When a near-interface O vacancy with incorporated NH in model 2 of the a-SiO2/a-InGaZnO4 stack (in the amorphous SiO2, 1.7 Å away from interface 1) is calculated with TASK (remark: one site in one model; one charge is only metastable; the passivant doesn't stay bonded at the defect; includes a wider rearrangement of the stack; the same calculation in HSE06 missed its lab check), the transition level above valence band of amorphous InGaZnO4 (+4/+3) is -1.27 eV and the transition level above valence band of amorphous InGaZnO4 (+3/+2) is -0.39 eV.